Calculated properties

| Crystal | Space group | System | Functional | Remark | Result |
|---|---|---|---|---|---|
| In3Rh2Ti3 | P-62m, #189 | Mn at infinite dilution | r2SCAN | it replaces In | E_sol at the solubility limit 0.52 eV; relaxation volume ΔV_rel -3.8 Å³ per solute atom; impurity moment μ_imp 4.1 μB |
| TlEuS2 | R-3m | dilute Sr solute | r²SCAN+rVV10 | it replaces Tl | E_sol at the solubility limit -0.33 eV; relaxation volume ΔV_rel -1.0 Å³ per solute atom |
| SrPdBi | Pnma | dilute Si solute | r²SCAN+rVV10 | it replaces Bi | E_sol at the solubility limit 1.11 eV; relaxation volume ΔV_rel -10.1 Å³ per solute atom |
| L12 Cu3Au | Pm-3m | dilute Al solute | r2SCAN | it replaces Cu | E_sol at the solubility limit 0.09 eV; relaxation volume ΔV_rel 2.5 Å³ per solute atom |
| orthorhombic perovskite RuSrO3 | - | W at infinite dilution | r2SCAN | it replaces Ru | E_sol at the solubility limit 0.66 eV; relaxation volume ΔV_rel 2.9 Å³ per solute atom |
| MoRu3 | P-6m2 | dilute Sr solute | r2SCAN | it replaces Ru | E_sol at the solubility limit 3.81 eV; relaxation volume ΔV_rel 11.8 Å³ per solute atom |
| CuPt7 | Fm-3m, #225 | Si at infinite dilution | r2SCAN | it replaces Pt | E_sol at the solubility limit 1.14 eV; relaxation volume ΔV_rel -3.2 Å³ per solute atom |
| V5SiC2 | I4/mcm, #140 | dilute oxygen at the carbon position (O_C) | r2SCAN | - | E_sol at the solubility limit 1.69 eV; relaxation volume ΔV_rel 0.3 Å³ per solute atom |
| PtGe2 | Pnnm | dilute Ga solute | r2SCAN | it replaces Ge | E_sol at the solubility limit 0.37 eV; relaxation volume ΔV_rel 0.9 Å³ per solute atom |
| Ru7Co | P-6m2, #187 | Mn at infinite dilution | r2SCAN | it replaces Co | E_sol at the solubility limit -0.07 eV; relaxation volume ΔV_rel 2.0 Å³ per solute atom; impurity moment μ_imp 2.9 μB |
| Fe9LaSi4 | I4/mcm, #140 | S at infinite dilution | r2SCAN | it replaces Si | E_sol at the solubility limit 3.35 eV; relaxation volume ΔV_rel 2.7 Å³ per solute atom |
| Zn20Ni2Zr | Fd-3m, #227 | Mn at infinite dilution | r2SCAN | it replaces Ni | E_sol at the solubility limit -0.14 eV; relaxation volume ΔV_rel 6.4 Å³ per solute atom; impurity moment μ_imp 2.9 μB |
| cubic antiperovskite SnBa3O | - | Al at infinite dilution | r²SCAN+rVV10 | it replaces Sn | E_sol at the solubility limit 0.25 eV; relaxation volume ΔV_rel 1.3 Å³ per solute atom; vacancy–solute binding energy at the most strongly binding neighbor site 0.17 eV |
| L12 Al3Ti | Pm-3m, #221 | Fe at infinite dilution | r2SCAN | it replaces Al | E_sol at the solubility limit -0.31 eV; relaxation volume ΔV_rel -5.0 Å³ per solute atom; impurity moment μ_imp 2.5 μB |
| Rh2SrGe2 | I4/mmm, #139 | As at infinite dilution | r2SCAN | it replaces Ge | E_sol at the solubility limit -0.08 eV; relaxation volume ΔV_rel 0.5 Å³ per solute atom |
| ZrGe2 | Cmcm, #63 | Sc at infinite dilution | r2SCAN | it replaces Zr | E_sol at the solubility limit -0.18 eV; relaxation volume ΔV_rel -0.6 Å³ per solute atom |
| Ru2DySi2 | I4/mmm, #139 | Te at infinite dilution | r2SCAN | it replaces Si | E_sol at the solubility limit 1.38 eV; relaxation volume ΔV_rel 8.6 Å³ per solute atom |
| ZrTiN2 | P4/mmm | dilute Cu solute | r2SCAN | it replaces Ti | E_sol at the solubility limit 0.72 eV; relaxation volume ΔV_rel 1.0 Å³ per solute atom |
| orthorhombic Co2Si | - | P at infinite dilution | r2SCAN | it replaces Si | E_sol at the solubility limit 0.36 eV; relaxation volume ΔV_rel -0.6 Å³ per solute atom |
| CoTiAs | Pnma, #62 | S at infinite dilution | r2SCAN | it replaces As | E_sol at the solubility limit 0.83 eV; relaxation volume ΔV_rel -4.5 Å³ per solute atom |
| LaAlGe | I41md | dilute B solute on Ge's site | r2SCAN | - | E_sol at the solubility limit 0.78 eV; relaxation volume ΔV_rel -13.2 Å³ per solute atom |
| Co2B | I4/mcm, #140 | Ru at infinite dilution | r2SCAN | it replaces Co | E_sol at the solubility limit 0.65 eV; relaxation volume ΔV_rel 4.4 Å³ per solute atom; impurity moment μ_imp 0.5 μB |
| FeWB | Pnma, #62 | S at infinite dilution | r2SCAN | it replaces B | E_sol at the solubility limit 2.37 eV; relaxation volume ΔV_rel 5.2 Å³ per solute atom |
| Al9Co2 | P2_1/c, #14 | Mn at infinite dilution | r2SCAN | it replaces Co | E_sol at the solubility limit 0.71 eV; relaxation volume ΔV_rel 3.6 Å³ per solute atom |